| Crystal | Symmetry | Theory | Magnetic moment [μB per atom] |
|---|---|---|---|
| cubic NaPF6 | Fm-3m | r2SCAN | 0.00 |